Simulation summary

Formula	Space group	Theory	Remark	D(E) averaged from about 0.4 eV below to about 0.4 eV above E_F [states/eV per atom]
monoclinic HfNbIr2O8	C2/m	LDA	-	0.318
La4AgHgCu2Sb8	I-42m	PBE+D3(BJ)	doubtful	0.196